According to r2SCAN, a neutral La-site vacancy in RbLaS2 in R-3m, No. 166 (28-atom supercell) has a net spin magnetic moment per cell of 3 Bohr magnetons and a maximum site-projected spin moment of 0.341 Bohr magnetons.
According to optB88-vdW, neutral Cu at an interstitial site in ordered ScTa0.5Nb0.5O4 in P2, No. 3 (24-atom supercell) has a net spin magnetic moment per cell of 1 Bohr magnetons and a maximum site-projected spin moment of 0.322 Bohr magnetons.
At the PBE+D3 level, a neutral N-site vacancy (site 3 of 6) in GaAl2N3 in Cm, No. 8 (36-atom supercell) (remark: doubtful: the moment doesn't fit the electron count, so bands are partly filled on this k-mesh) shows a net spin magnetic moment per cell of 0.778 Bohr magnetons and a maximum site-projected spin moment of 0.271 Bohr magnetons.
At the r2SCAN level, Ag substituting for Ni in NiFeSb in R3m (1 in 8) (remark: doubtful) shows a net spin magnetic moment per cell of 0.112 Bohr magnetons and a maximum site-projected spin moment of 3.293 Bohr magnetons.
At the PBE level, a Sb atom occupying a Si lattice site in sinoite (Si2N2O) (on 1 of 12 sublattice sites) shows a net spin magnetic moment per cell of 0.999 Bohr magnetons and a maximum site-projected spin moment of 0.212 Bohr magnetons.
According to r²SCAN+D3(BJ)-ATM, a N atom occupying an O lattice site in Li2PdO2 in Immm, No. 71 (N doping level: 6.25%) has a net spin magnetic moment per cell of 1 Bohr magnetons and a maximum site-projected spin moment of 0.438 Bohr magnetons.
According to PBE, Bi substituting for Ge (site 2 of 5) in Ge5SiN8 in Pm (1 in 10) (remark: doubtful) has a net spin magnetic moment per cell of 0.497 Bohr magnetons and a maximum site-projected spin moment of 0.069 Bohr magnetons.
According to HSE06, F substituting for O in corundum V2O3 in R-3c (1 in 24) has a net spin magnetic moment per cell of 29 Bohr magnetons and a maximum site-projected spin moment of 1.610 Bohr magnetons.